We ran PET-OMat-S (machine-learned potential) on Ni2FeMn (space group Cmmm) (under biaxial strain of +2.4% in the (100) plane) and found that its strain energy per atom is 11.32 meV/atom and its average of the two in-plane principal stresses (tension taken as positive) is 6.404 GPa.